PBE predicts that a sheet of TiS2 (remark: doubtful: the gap is so narrow that the bands may be crossed or inverted) has a calculated minimum vertical band gap of 0.443 eV.